DFT results

According to PBEsol, the (100) surface of SrCaSb (I4/mmm) (4.8 Å film) has a calculated band gap of 0.3 eV. According to HSE06, the (010) surface of Ga6P2As3Sb (Cm) (12.0 Å film) has a calculated band gap of 1.7 eV. According to GW (G₀W₀@HSE06), GaF3 (R-3m, no. 166) has a calculated band gap of 9.8 eV. In experiments on GaF3 (rhombohedral, R-3c), the band gap is 9.6 eV. At the HSE06 level, PdFe3Mn2 (010) (C2/m, no. 12) (3.5 Å slab) shows a calculated band gap of 0.0 eV. At the MS1 level, NbTa2C3 (P-3m1, no. 164) shows a calculated band gap of 0.0 eV. At the PBEsol level, MnRbFrF6 (110) (F-43m, no. 216) (6.3 Å slab) shows a calculated band gap of 2.6 eV. At the N12 level, ZnBa4O (100) (Cmcm, no. 63) (10.2 Å slab) shows a calculated band gap of 0.0 eV. At the HSE06 level, Ga3In2NiY3 (10-10) (P-62m, no. 189) (18.4 Å slab) shows a calculated band gap of 0.0 eV. At the HISS level, AuK2Cs3As2 (11-20) (R-3m, no. 166) (11.9 Å slab) shows a calculated band gap of 0.8 eV. According to HSE06, Au3Zr2Mg (101) (P4/mmm, no. 123) (11.9 Å slab) has a calculated band gap of 0.0 eV. At the HSE06 level, Cu6Ag (110) (Immm, no. 71) (8.4 Å slab) shows a calculated band gap of 0.0 eV. At the HISS level, the (010) surface of SnGeSeTe (Cc) (12.6 Å film) shows a calculated band gap of 1.0 eV. According to r²SCAN+SOC, Al5TaTi4 (110) (P2/m, no. 10) (7.7 Å slab) has a calculated band gap of 0.0 eV. According to r²SCAN, ZnRhMg (I4/mmm, no. 139) has a calculated band gap of 0.0 eV. At the vdW-DF-cx level, a (110) film of VRu (about 13 Å thick) shows a calculated band gap of 0.0 eV. According to HSE06+D3, Pt2S3Se (P21/m) has a calculated band gap of 1.0 eV.